DFT (r2SCAN) predicts that Mn2Pd4GaSb (space group R-3m) has a density of 9.64 g/cm³, an energy above competing phases of 44 meV/atom, a cohesive energy of 4.04 eV/atom and a states at Fermi level of 0.38 per eV per atom.
DFT (r2SCAN) predicts that B₂O₆TaTl (space group #40) has a net magnetic moment of 0.00 μB per atom.
r²SCAN+rVV10 gives ordered Rb₀.₅Na₁.₅PtC₂ (space group #5) a shear modulus of 22 GPa and a Young's modulus of 57 GPa.
HSE06+D3 predicts that F₅RbTc (space group #123) has a calculated least direct gap of 3.73 eV and a density of 3.59 g/cm³.
r²SCAN+rVV10 gives EuI₂ (space group #62) a calculated band gap of 1.21 eV.
r²SCANh predicts that fergusonite LuNbO4 (space group C2/c) has a net magnetic moment of 0.00 μB per atom.
r²SCAN+rVV10 predicts that F₈GeHf (space group #15) has a shear modulus of 27 GPa and a Young's modulus of 67 GPa.
DFT (r2SCAN) predicts that B₂C₄Lu (space group #65) has a density of 6.00 g/cm³, an energy above competing phases of 95 meV/atom, a cohesive energy of 7.01 eV/atom and a states at Fermi level of 0.14 per eV per atom.